{"formula": "C5FeSe5", "sg": "No. 15", "xc": "DD-RSH-CAM", "calculated E_gap [eV]": 2.68}
{"formula": "Nb2WMo4", "sg": "No. 42", "case": "at p = 6 GPa", "xc": "LAK", "calculated E_gap [eV]": 0.00}
{"formula": "moganite (SiO2)", "sg": "C2/c", "xc": "DFT-PBEsol", "calculated E_gap [eV]": 5.67, "measured": "SiO2 (phase not stated): band gap = 9.0 eV (300 K)"}
{"formula": "B2PAs", "sg": "R3m", "case": "-2.4% biaxial strain in the (10-10) plane", "xc": "DD-PBE0", "calculated E_gap [eV]": 1.33}
{"formula": "AgCo4", "sg": "No. 87", "case": "in the RhCo4 lattice", "xc": "PBEsol+DMFT", "calculated E_gap [eV]": 0.00}
{"formula": "BaSrCa2Se8", "sg": "No. 89", "case": "in the BaSrCa2Te8 lattice", "xc": "PBEsol+D3", "calculated E_gap [eV]": 0.69}
{"formula": "LuCuCoP2", "sg": "No. 119", "xc": "WC", "calculated E_gap [eV]": 0.00}
{"formula": "SrAu2GeO4", "sg": "I222", "case": "-1% uniaxial strain along [010]", "xc": "AM05", "calculated E_gap [eV]": 0.45}